InAlSb2 [P3m1], (11-20) surface, 4.5 Å film by revPBE (remark: doubtful: it includes the strain energy of another functional's geometry) -> surface energy 0.30 J m⁻²
L21 Ni2MnIn, neutral In vacancy defect, 32-atom supercell by r²SCAN -> density of states N(E) averaged over approximately E_F ± 0.4 eV 0.554 states/eV per atom, degree of spin polarisation around E_F -33.32 %, net spin magnetic moment per cell 39.51 μB, highest spin moment of any atom 3.932 μB
Ba2MgReO6 [Fm-3m], neutral Ba vacancy, 30-atom cell, from the pure elements by GGA-PBE (remark: doubtful) -> formation energy 4.45 eV
CuNiAl2 [P4/mmm] by DFT-LDA -> density of states N(E) averaged over approximately E_F ± 0.4 eV 0.248 states/eV per atom
NaAgCo2O4(010) [C2/m], 5.7-Å-thick slab by GGA-PBEsol -> surface energy 1.45 J m⁻²
HfPtSSe3 [Cm], 2D sheet, 4-layer by DFT-LDA (remark: doubtful: the gap is so narrow that the bands may be inverted) -> conduction-band effective mass 0.42 m₀
Nb2W2S3Se5 [P3m1], neutral Nb vacancy defect (next to 6 Se), 36-atom supercell by rev-vdW-DF2 -> density of states N(E) averaged over approximately E_F ± 0.4 eV 0.347 states/eV per atom
CuAl2-type AgIn2(101), 11.2-Å-thick slab by PET-MAD-S 1.6 (machine-learned potential) -> surface energy 0.56 J m⁻²